Relaxed structures from a DFT study of an N vacancy near the interface of SiO2 on the polar faces of Al0.25Ga0.75N

They can include metastable forms and reference structures, such as a clean host or a free molecule. Learned potentials proposed many of the starting structures, and made any amorphous part.

A periodic cell (Al20Ga59H6N74O73Si33, charge -1), relaxed in r2SCAN:
265
Lattice="11.4786 0 0 -0.4415 11.4701 0 0.8757 -0.6175 24.9292" pbc="T T T"
N 8.588 7.179 0.45
N 2.157 8.851 0.41
N 4.601 10.934 0.605
N 9.364 4.175 0.704
N 6.156 5.048 0.74
N 3.196 5.657 0.749
N 0.144 6.468 0.73
N 7.792 10.384 0.796
N 1.861 0.424 0.886
N 10.347 1.158 0.943
N 7.168 1.948 0.862
N 0.985 3.398 0.876
N 10.725 9.614 0.864
N 4.113 2.684 0.992
Ga 7.073 8.541 1.063
Ga 7.99 5.468 1.226
Ga 10.289 7.753 1.247
Ga 6.754 0.088 1.321
Ga 3.759 0.795 1.319
Ga 11.119 4.727 1.34
Ga 1.896 7.058 1.281
Ga 4.085 9.011 1.316
Al 1.023 10.08 1.318
Ga 8.968 2.41 1.402
Al 4.838 6.354 1.406
Al 9.452 10.882 1.449
Al 0.565 1.663 1.483
Ga 5.871 3.266 1.481
Ga 2.742 3.948 1.452
N 7.084 8.507 3.145
N 7.992 5.479 3.228
N 10.237 7.753 3.226
N 1.055 10.01 3.232
N 6.732 0.122 3.286
N 3.693 0.884 3.3
N 0.589 1.661 3.345
N 8.937 2.433 3.35
N 11.132 4.717 3.295
N 4.95 6.228 3.326
N 1.929 7.045 3.288
N 9.398 10.82 3.32
N 5.877 3.244 3.404
N 2.761 4.016 3.386
N 4.033 9.299 3.385
Ga 8.444 7.272 3.833
Al 5.362 8.024 3.837
Ga 1.923 0.351 3.889
Ga 10.278 1.148 3.928
Ga 7.169 1.9 3.947
Ga 4.092 2.683 3.938
Ga 9.347 4.246 3.91
Al 6.277 5.011 3.914
Al 3.213 5.771 3.929
Ga 0.123 6.51 3.877
Al 2.332 8.791 3.934
Ga 10.735 9.53 3.869
Ga 7.597 10.276 3.861
Ga 4.537 11.059 3.943
Ga 0.987 3.459 3.955
N 1.905 0.365 5.842
N 6.292 4.995 5.821
N 3.188 5.781 5.837
N 8.476 7.277 5.815
N 5.385 8.047 5.782
N 10.732 9.541 5.822
N 7.576 10.328 5.846
N 10.278 1.14 5.867
N 7.156 1.865 5.896
N 4.083 2.678 5.889
N 0.957 3.469 5.891
N 9.404 4.243 5.868
N 0.145 6.474 5.863
N 2.346 8.759 5.863
N 4.568 11.05 5.921
Ga 8.94 2.429 6.444
Al 1.882 7.003 6.441
Ga 10.253 7.763 6.435
Al 4.108 9.281 6.432
Ga 9.376 10.806 6.423
Al 6.735 0.114 6.476
Ga 3.671 0.873 6.482
Ga 0.576 1.648 6.464
Ga 5.866 3.212 6.484
Ga 2.748 3.981 6.458
Al 11.143 4.722 6.45
Ga 8.043 5.496 6.498
Ga 4.978 6.274 6.493
Ga 7.135 8.53 6.481
Ga 1.011 10.057 6.464
N 11.15 4.691 8.34
N 6.735 0.131 8.378
N 3.643 0.913 8.445
N 0.613 1.605 8.413
N 8.944 2.411 8.371
N 2.784 3.938 8.402
N 1.896 6.979 8.35
N 10.234 7.785 8.392
N 4.149 9.25 8.367
N 1.026 10.117 8.441
N 9.393 10.796 8.369
N 5.837 3.247 8.451
N 8.004 5.466 8.464
N 5.031 6.264 8.506
N 7.103 8.501 8.46
Ga 0.079 6.487 8.938
Ga 2.356 8.782 8.911
Al 1.923 0.402 9.021
Ga 10.273 1.126 8.96
Ga 7.18 1.928 9.022
Al 4.091 2.699 8.951
Ga 1.003 3.417 9.027
Ga 9.383 4.189 9.012
Ga 3.249 5.703 9.039
Ga 10.717 9.553 9.033
Ga 7.621 10.301 8.995
Ga 4.536 11.06 9.014
Al 6.294 4.97 9.132
Ga 8.478 7.257 9.098
Al 5.394 8.026 9.148
N 4.065 2.741 10.797
N 10.276 1.138 10.87
N 9.412 4.12 10.928
N 0.122 6.513 10.864
N 2.329 8.72 10.87
N 7.658 10.306 10.916
N 1.956 0.412 10.977
N 7.239 1.927 10.976
N 0.975 3.333 10.975
N 3.179 5.744 11.038
N 8.507 7.252 11.046
N 10.758 9.587 11.035
N 4.512 11.035 11.008
N 6.299 4.943 11.103
N 5.323 8.089 11.146
Al 1.845 6.976 11.184
Ga 1.092 10.073 11.416
Ga 6.764 0.13 11.53
Ga 3.778 0.999 11.474
Al 0.525 1.571 11.543
Ga 11.178 4.693 11.507
Ga 9.391 10.855 11.521
Al 9 2.386 11.555
Ga 5.807 3.093 11.589
Ga 2.725 3.91 11.668
Ga 8.144 5.419 11.673
Ga 10.294 7.754 11.736
Ga 7.194 8.553 11.683
Al 3.935 9.349 11.69
Ga 4.96 6.229 11.808
O 5.127 1.978 13.042
O 11.716 1.004 13.167
H 2.78 3.785 13.186
O 11.411 5.139 13.248
H 10.516 7.882 13.246
O 2.894 9.677 13.174
O 6.935 -0.086 13.299
O 9.295 2.149 13.252
O 8.719 5.256 13.383
O 7.548 8.915 13.451
O 5.014 6.038 13.638
O 9.102 11.052 13.697
Si 10.299 1.102 13.944
Si 7.527 10.411 14.033
Si 10.114 5.228 14.187
Si 5.264 2.225 14.657
Si 3.124 9.229 14.743
O 6.437 3.371 14.813
O 3.308 7.636 14.77
Si 4.205 6.308 15.008
O 3.776 2.644 15.137
O 4.52 9.934 15.085
O 10.215 3.992 15.225
O 10.138 6.54 15.175
O 3.078 5.162 15.279
O 10.641 1.448 15.485
O 5.657 0.971 15.589
O 7.031 10.499 15.58
O 1.211 3.196 15.698
Si 2.756 3.679 15.837
O 1.933 9.563 15.796
O 7.827 5.531 15.925
Si 5.484 10.89 15.945
Si 11.118 2.931 16.01
Si 7.199 4.013 16.103
Si 9.007 6.634 16.309
O 5.146 6.504 16.358
O 8.687 8.23 16.549
O 10.965 9.652 16.67
O 8.218 2.943 16.765
Si 1.032 9.393 17.147
O 6.024 4.203 17.207
O 3.082 3.683 17.399
Si 9.52 9.363 17.381
O 5.076 10.57 17.465
O 10.699 3.029 17.583
Si 5.682 5.707 17.7
O 8.638 10.696 17.697
O 9.552 6.141 17.753
O 1.156 7.929 17.884
Si 9.152 2.918 18.105
O 1.53 10.529 18.213
O 7.009 6.239 18.523
Si 3.207 4.553 18.736
O 4.472 5.573 18.749
O 8.988 1.547 18.921
O 1.908 5.507 18.863
Si 8.527 5.746 18.948
O 9.941 8.863 18.865
Si 8.555 0.003 19.049
Si 5.038 10.987 19.029
O 8.667 4.13 19.083
O 4.567 0.854 19.189
Si 1.489 7.028 19.219
O 6.99 -0.06 19.339
Si 1.773 -0.418 19.751
O 3.422 3.401 19.831
O 4.547 9.685 19.89
O 2.175 1.127 19.996
O 2.729 7.744 19.965
Si 3.643 1.829 20.122
O 11.266 10.858 20.127
O 11.698 6.817 20.216
Si 10.063 9.798 20.198
O 9.03 6.468 20.296
O 8.76 10.726 20.334
Si 3.333 9.02 20.76
O 2.194 10.169 20.787
Si 10.34 7.083 21.038
O 10.246 8.674 21.314
O 4.368 1.909 21.55
O 5.768 -0.244 22.158
O 3.596 8.509 22.298
O 10.29 6.417 22.541
Si 5.277 1.192 22.657
O 6.249 8.623 22.962
O 5.328 4.279 23.16
O 2.884 5.275 23.234
O 7.635 6.281 23.247
O 1.293 7.496 23.276
O 10.235 1.949 23.367
O 6.457 2.021 23.394
O 8.804 4.089 23.387
O 11.577 4.26 23.376
O 8.191 -0.573 23.527
O 1.58 0.985 23.542
O 8.943 8.369 23.499
Ga 6.01 10.304 23.549
O 10.366 10.436 23.541
Si 2.554 8.441 23.579
O 2.022 9.983 23.574
Ga 7.005 3.832 23.713
Ga 1.163 5.706 23.696
Si 9.158 6.773 23.65
O 4.15 0.725 23.8
Si 10.237 3.482 23.82
Ga 11.314 0.646 23.897
Si 4.31 5.229 23.917
Si 6.595 7.391 23.88
Si 8.913 9.912 23.96
Si 2.73 0.016 24.064
O 5.18 6.623 24.099
H 8.007 1.318 24.765
H 1.876 2.736 24.781
H 11.558 9.067 24.769
H 5.053 2.125 24.909

A periodic cell (Al20Ga59H6N74O73Si33, net moment 1 μB), relaxed in r2SCAN:
265
Lattice="11.4786 0 0 -0.4415 11.4701 0 0.8757 -0.6175 24.9292" pbc="T T T"
N 2.222 8.842 0.416
N 8.613 7.189 0.465
N 4.608 11.067 0.605
N 9.4 4.173 0.684
N 6.226 4.953 0.713
N 0.161 6.466 0.73
N 7.213 1.931 0.849
N 3.156 5.584 0.802
N 7.804 10.377 0.806
N 1.882 0.435 0.875
N 10.358 1.143 0.928
N 0.981 3.372 0.873
N 10.752 9.612 0.859
N 4.133 2.703 0.987
Ga 8.036 5.453 1.227
Ga 7.143 8.549 1.186
Ga 6.79 0.104 1.343
Ga 3.75 0.854 1.347
Ga 11.143 4.722 1.345
Al 4.889 6.143 1.315
Ga 1.896 7.042 1.3
Ga 10.317 7.753 1.262
Ga 4.061 9.28 1.262
Al 1.042 10.088 1.31
Ga 9.004 2.413 1.399
Al 0.565 1.647 1.484
Ga 5.91 3.212 1.48
Ga 2.72 3.89 1.491
Al 9.474 10.877 1.451
N 8.024 5.481 3.22
N 4.979 6.251 3.226
N 10.268 7.753 3.231
N 7.131 8.512 3.188
N 1.085 10.012 3.22
N 6.761 0.121 3.294
N 3.713 0.885 3.31
N 0.608 1.657 3.343
N 8.963 2.432 3.344
N 11.159 4.714 3.294
N 1.954 7.045 3.282
N 4.065 9.287 3.301
N 9.426 10.818 3.319
N 5.9 3.241 3.398
N 2.781 4.001 3.406
Al 5.399 8.026 3.828
Ga 1.939 0.352 3.902
Ga 10.301 1.145 3.943
Ga 9.375 4.24 3.919
Al 6.308 5.014 3.895
Al 3.239 5.771 3.906
Ga 0.146 6.504 3.892
Ga 8.489 7.262 3.862
Al 2.356 8.79 3.92
Ga 10.765 9.531 3.88
Ga 7.637 10.289 3.896
Ga 4.565 11.06 3.944
Ga 7.199 1.905 3.962
Ga 4.12 2.68 3.963
Ga 1.001 3.45 3.975
N 1.929 0.364 5.844
N 6.312 5.003 5.798
N 3.223 5.781 5.812
N 8.508 7.275 5.827
N 5.405 8.047 5.759
N 2.383 8.761 5.84
N 10.763 9.539 5.825
N 10.304 1.136 5.875
N 7.181 1.866 5.9
N 4.11 2.674 5.899
N 0.978 3.465 5.901
N 9.428 4.241 5.87
N 0.172 6.472 5.864
N 7.607 10.33 5.862
N 4.593 11.04 5.907
Al 1.915 7.002 6.434
Al 4.134 9.277 6.446
Al 6.759 0.114 6.488
Ga 3.693 0.867 6.495
Ga 0.603 1.642 6.487
Ga 8.968 2.425 6.46
Ga 5.893 3.217 6.49
Ga 2.772 3.983 6.461
Al 11.167 4.72 6.464
Ga 8.066 5.494 6.506
Ga 5.002 6.275 6.497
Ga 10.286 7.766 6.457
Ga 7.16 8.528 6.489
Ga 1.042 10.056 6.475
Ga 9.412 10.802 6.45
N 11.174 4.688 8.347
N 1.923 6.977 8.335
N 6.759 0.128 8.384
N 3.667 0.907 8.448
N 0.643 1.595 8.429
N 8.971 2.406 8.379
N 5.862 3.249 8.447
N 2.806 3.938 8.398
N 10.267 7.79 8.408
N 4.175 9.249 8.366
N 1.059 10.115 8.439
N 9.429 10.788 8.388
N 8.028 5.465 8.464
N 5.055 6.265 8.498
N 7.127 8.5 8.46
Al 4.114 2.697 8.95
Ga 0.109 6.484 8.948
Ga 2.378 8.778 8.919
Ga 10.301 1.121 8.98
Ga 7.204 1.928 9.029
Ga 1.026 3.412 9.041
Ga 9.407 4.186 9.023
Ga 3.271 5.703 9.039
Ga 7.651 10.299 9.007
Ga 4.559 11.06 9.03
Al 1.953 0.391 9.058
Al 6.316 4.971 9.137
Ga 8.506 7.258 9.106
Ga 10.766 9.555 9.076
Al 5.417 8.026 9.153
N 4.086 2.744 10.789
N 10.299 1.134 10.885
N 9.43 4.117 10.934
N 0.149 6.506 10.873
N 2.358 8.704 10.857
N 7.689 10.303 10.925
N 1.992 0.406 11.01
N 7.255 1.928 10.981
N 0.993 3.325 10.986
N 3.201 5.739 11.028
N 8.533 7.255 11.049
N 4.533 11.035 11.019
N 6.315 4.946 11.102
N 5.341 8.09 11.149
N 10.818 9.591 11.078
Al 1.871 6.97 11.19
Ga 6.791 0.126 11.531
Ga 3.811 1.014 11.518
Ga 11.197 4.687 11.521
Ga 9.428 10.846 11.543
Al 0.549 1.557 11.567
Al 9.02 2.383 11.565
Ga 5.822 3.095 11.582
Ga 1.169 10.065 11.551
Ga 2.747 3.908 11.662
Ga 8.161 5.42 11.671
Ga 10.325 7.754 11.749
Ga 7.215 8.551 11.689
Al 3.945 9.348 11.668
Ga 4.974 6.228 11.81
O 5.089 1.952 13.027
O 2.732 9.729 13.12
O 11.717 0.972 13.184
H 2.799 3.798 13.18
O 6.947 -0.065 13.303
O 9.306 2.139 13.259
O 11.401 5.135 13.264
H 10.531 7.864 13.264
O 8.705 5.25 13.384
O 7.532 8.915 13.459
O 4.995 6.038 13.639
O 9.094 11.04 13.733
Si 10.298 1.087 13.962
Si 7.511 10.409 14.045
Si 10.097 5.227 14.193
Si 5.22 2.234 14.642
O 3.275 7.673 14.671
Si 3.034 9.261 14.692
O 6.396 3.378 14.775
Si 4.155 6.337 14.984
O 4.43 10.004 14.952
O 3.733 2.674 15.106
O 10.174 3.993 15.231
O 10.109 6.54 15.179
O 3.021 5.198 15.26
O 10.629 1.447 15.501
O 5.612 0.988 15.586
O 6.952 10.475 15.574
O 1.169 3.218 15.696
Si 2.713 3.706 15.813
O 1.889 9.564 15.793
O 7.771 5.555 15.898
Si 5.402 10.891 15.889
Si 11.081 2.938 16.02
Si 7.144 4.037 16.068
Si 8.96 6.642 16.293
O 5.065 6.55 16.353
O 8.64 8.239 16.526
O 10.922 9.649 16.642
O 8.158 2.969 16.741
Si 0.978 9.385 17.137
O 5.955 4.233 17.155
O 3.052 3.695 17.372
Si 9.477 9.369 17.351
O 4.939 10.522 17.388
O 10.641 3.036 17.588
O 8.61 10.713 17.65
Si 5.612 5.726 17.679
O 9.485 6.151 17.747
O 1.097 7.912 17.853
Si 9.084 2.932 18.084
O 1.462 10.508 18.224
O 6.94 6.249 18.51
Si 3.148 4.549 18.718
O 4.41 5.571 18.74
O 9.894 8.877 18.843
O 8.895 1.556 18.89
O 1.835 5.486 18.855
Si 8.456 5.75 18.934
Si 4.953 10.965 18.945
Si 8.485 0.006 18.988
O 4.5 0.843 19.117
O 8.594 4.135 19.071
O 6.914 -0.098 19.23
Si 1.426 7.015 19.188
Si 1.711 -0.442 19.764
O 3.347 3.383 19.806
O 2.684 7.717 19.919
O 4.476 9.687 19.853
O 2.144 1.092 20.028
Si 3.605 1.814 20.08
O 11.201 10.86 20.149
O 11.641 6.852 20.206
Si 9.984 9.812 20.177
O 8.965 6.459 20.293
O 8.678 10.739 20.288
Si 3.277 8.99 20.714
O 2.118 10.116 20.792
Si 10.272 7.099 21.014
O 10.128 8.685 21.302
O 4.401 1.909 21.477
O 5.747 -0.258 22.161
O 3.572 8.453 22.245
O 10.264 6.446 22.533
Si 5.277 1.205 22.613
O 5.352 4.337 23.165
O 6.466 2.038 23.337
O 2.959 5.483 23.278
O 1.258 7.546 23.327
O 6.042 8.563 23.256
O 10.267 1.956 23.352
O 8.849 4.113 23.358
O 11.62 4.282 23.358
O 7.61 6.273 23.352
O 1.575 0.961 23.523
O 8.824 8.352 23.514
O 10.359 10.401 23.549
O 7.741 10.869 23.509
Si 2.576 8.435 23.552
O 2.11 9.989 23.581
Ga 5.996 10.339 23.566
Ga 7.046 3.818 23.673
Ga 1.172 5.744 23.699
Si 9.156 6.763 23.665
O 4.141 0.801 23.769
Si 10.278 3.491 23.797
Ga 11.314 0.622 23.881
Si 4.336 5.215 23.997
Si 8.903 9.897 23.969
Si 2.755 0.036 24.052
Si 6.654 7.389 24.095
O 5.375 6.459 24.547
H 8.05 1.3 24.752
H 1.881 2.711 24.778
H 11.581 9.048 24.763
H 5.051 2.133 24.902

A periodic cell (Al20Ga59H6N74O73Si33, net moment 1 μB), relaxed in r2SCAN:
265
Lattice="11.4786 0 0 -0.4415 11.4701 0 0.8757 -0.6175 24.9292" pbc="T T T"
N 2.252 8.839 0.41
N 8.542 7.172 0.503
N 4.645 11.053 0.545
N 9.417 4.16 0.688
N 3.362 5.753 0.708
N 0.186 6.441 0.711
N 6.268 4.868 0.761
N 1.887 0.411 0.858
N 10.386 1.139 0.939
N 7.244 1.891 0.877
N 4.15 2.682 0.946
N 1.063 3.403 0.852
N 10.762 9.569 0.862
N 7.798 10.298 0.871
Ga 4.175 9.203 1.034
Ga 10.322 7.715 1.241
Ga 6.806 0.061 1.347
Ga 3.758 0.821 1.294
Ga 11.173 4.699 1.346
Ga 8.055 5.415 1.272
Ga 1.943 7.043 1.26
Al 1.063 10.067 1.29
Ga 9.028 2.396 1.419
Ga 2.82 3.98 1.42
Al 5.086 6.138 1.415
Ga 7.224 8.459 1.401
Al 0.613 1.66 1.458
Ga 5.927 3.142 1.515
Al 9.496 10.856 1.455
N 4.155 9.198 3.146
N 2.003 7.009 3.247
N 10.31 7.721 3.223
N 1.132 9.983 3.201
N 6.802 0.087 3.302
N 3.754 0.845 3.271
N 0.657 1.648 3.321
N 11.196 4.691 3.29
N 8.065 5.453 3.258
N 5.039 6.214 3.293
N 9.479 10.805 3.326
N 8.998 2.408 3.361
N 5.935 3.204 3.422
N 2.84 4 3.353
N 7.225 8.501 3.352
Ga 1.978 0.327 3.876
Ga 10.357 1.131 3.94
Ga 4.146 2.644 3.944
Ga 1.06 3.438 3.947
Ga 9.42 4.21 3.937
Al 6.356 4.97 3.938
Al 3.285 5.749 3.912
Ga 0.197 6.484 3.878
Ga 8.563 7.219 3.928
Al 5.466 7.995 3.862
Al 2.43 8.759 3.852
Ga 10.814 9.503 3.873
Ga 7.7 10.294 3.945
Ga 4.6 10.997 3.886
Ga 7.234 1.868 3.975
N 1.965 0.343 5.822
N 6.354 4.975 5.829
N 3.26 5.758 5.813
N 5.44 8.029 5.782
N 2.439 8.742 5.793
N 10.805 9.515 5.822
N 10.348 1.118 5.875
N 7.216 1.841 5.911
N 4.138 2.649 5.884
N 1.022 3.448 5.879
N 9.47 4.217 5.884
N 0.217 6.454 5.854
N 8.56 7.244 5.876
N 7.654 10.322 5.9
N 4.625 11.004 5.869
Al 1.957 6.99 6.42
Al 6.786 0.09 6.49
Ga 3.728 0.837 6.474
Ga 0.646 1.626 6.478
Ga 9.007 2.399 6.466
Ga 5.921 3.187 6.493
Ga 2.807 3.961 6.459
Al 11.212 4.701 6.46
Ga 8.109 5.464 6.534
Ga 5.037 6.253 6.507
Ga 10.339 7.747 6.474
Ga 7.204 8.511 6.499
Al 4.168 9.257 6.451
Ga 1.09 10.032 6.453
Ga 9.464 10.786 6.463
N 11.209 4.673 8.346
N 1.955 6.968 8.323
N 6.781 0.112 8.388
N 3.696 0.888 8.433
N 0.676 1.581 8.423
N 9 2.388 8.386
N 5.888 3.231 8.448
N 2.834 3.923 8.395
N 10.307 7.776 8.422
N 4.202 9.236 8.369
N 1.096 10.099 8.424
N 9.467 10.771 8.4
N 8.06 5.447 8.485
N 5.084 6.251 8.503
N 7.159 8.485 8.469
Al 4.139 2.678 8.944
Ga 2.406 8.764 8.926
Ga 10.335 1.108 8.983
Ga 7.229 1.913 9.031
Ga 1.056 3.395 9.046
Ga 9.442 4.169 9.029
Ga 3.296 5.69 9.034
Ga 0.147 6.467 8.953
Ga 7.683 10.286 9.008
Ga 4.581 11.047 9.035
Al 1.983 0.373 9.056
Al 6.342 4.954 9.14
Ga 8.541 7.247 9.112
Ga 10.809 9.543 9.087
Al 5.447 8.013 9.154
N 4.104 2.731 10.78
N 10.32 1.125 10.888
N 9.453 4.107 10.94
N 0.178 6.492 10.88
N 2.383 8.692 10.864
N 7.714 10.295 10.929
N 2.011 0.396 11.009
N 7.271 1.92 10.985
N 1.011 3.312 10.993
N 3.223 5.725 11.02
N 4.55 11.029 11.025
N 6.332 4.935 11.101
N 8.559 7.25 11.055
N 10.853 9.584 11.089
Al 1.899 6.959 11.199
N 5.363 8.084 11.15
Ga 6.813 0.116 11.529
Ga 3.823 1.009 11.525
Ga 11.218 4.676 11.533
Ga 9.455 10.835 11.541
Al 0.568 1.542 11.577
Al 9.038 2.373 11.566
Ga 5.834 3.086 11.583
Ga 1.203 10.059 11.6
Ga 2.769 3.896 11.657
Ga 8.177 5.412 11.663
Ga 7.238 8.544 11.696
Al 3.964 9.342 11.66
Ga 4.992 6.219 11.801
Ga 10.354 7.745 11.753
O 5.056 1.969 13.036
O 2.654 9.778 13.113
O 11.719 0.949 13.193
H 2.819 3.791 13.176
O 6.947 -0.06 13.302
O 9.317 2.131 13.259
O 11.386 5.138 13.276
H 10.557 7.86 13.267
O 8.687 5.254 13.384
O 7.525 8.916 13.469
O 4.984 6.033 13.628
O 9.088 11.035 13.763
Si 10.299 1.078 13.973
Si 7.5 10.411 14.056
Si 10.075 5.238 14.196
Si 5.186 2.271 14.647
O 3.249 7.699 14.571
Si 2.983 9.282 14.679
O 6.365 3.413 14.761
Si 4.118 6.366 14.945
O 4.38 10.036 14.913
O 3.716 2.722 15.155
O 10.134 4.004 15.233
O 2.978 5.238 15.235
O 10.083 6.555 15.178
O 10.62 1.459 15.509
O 5.591 1.015 15.567
O 6.903 10.474 15.573
O 1.133 3.244 15.682
Si 2.667 3.758 15.82
O 1.876 9.528 15.833
O 7.727 5.602 15.882
Si 5.355 10.914 15.86
Si 11.049 2.958 16.021
Si 7.094 4.088 16.055
O 5.009 6.616 16.319
Si 8.926 6.677 16.282
O 8.618 8.276 16.515
O 10.903 9.662 16.649
O 8.102 3.025 16.742
O 5.881 4.294 17.119
Si 0.946 9.391 17.174
O 4.852 10.57 17.35
O 2.936 3.804 17.393
Si 9.452 9.401 17.351
O 10.595 3.07 17.586
Si 5.547 5.79 17.645
O 8.598 10.758 17.628
O 9.435 6.187 17.742
O 1.03 7.935 17.931
Si 9.035 2.981 18.079
O 1.418 10.54 18.24
O 6.878 6.298 18.47
Si 3.096 4.63 18.749
O 4.345 5.668 18.709
Si 5.342 -0.454 18.905
O 8.843 1.602 18.878
Si 8.385 5.796 18.915
O 9.849 8.917 18.851
Si 8.447 0.047 18.958
O 1.788 5.549 18.999
O 4.463 0.9 19.119
O 8.539 4.182 19.066
O 6.873 -0.073 19.158
Si 1.323 7.069 19.302
Si 1.657 -0.35 19.757
O 3.382 3.453 19.808
O 4.412 9.731 19.788
O 2.067 1.204 19.946
O 2.538 7.833 20.047
Si 3.556 1.871 20.072
Si 9.926 9.848 20.188
O 11.162 10.881 20.177
O 8.834 6.526 20.278
O 11.51 6.875 20.287
O 8.63 10.793 20.27
Si 3.226 9.13 20.724
O 2.123 10.309 20.819
Si 10.117 7.129 21.071
O 10.015 8.728 21.331
O 4.3 1.907 21.506
O 5.817 -0.219 22.036
O 3.597 8.702 22.253
Si 5.228 1.164 22.576
O 9.979 6.448 22.565
O 6.161 8.678 22.975
O 5.378 4.224 23.205
O 1.511 7.301 23.204
O 11.457 4.307 23.267
O 6.413 1.94 23.379
O 10.189 1.935 23.385
O 8.759 4.133 23.397
O 2.753 4.663 23.389
O 4.595 6.623 23.437
O 1.546 0.907 23.51
Si 2.63 8.39 23.541
Ga 6.039 10.405 23.481
O 8.223 -0.55 23.595
O 7.284 6.336 23.645
O 8.714 8.351 23.567
O 10.346 10.358 23.642
O 4.129 0.61 23.711
Ga 7.013 3.701 23.745
Ga 1.194 5.566 23.687
Si 8.901 6.772 23.739
O 1.926 9.87 23.661
Si 10.198 3.483 23.799
Si 4.214 5.079 23.831
Si 5.991 7.364 23.8
Ga 11.276 0.61 23.888
Si 2.7 -0.06 24.027
Si 8.876 9.859 24.032
H 8.089 1.246 24.78
H 1.964 2.773 24.755
H 11.579 9.052 24.772
H 5.138 2.102 24.862
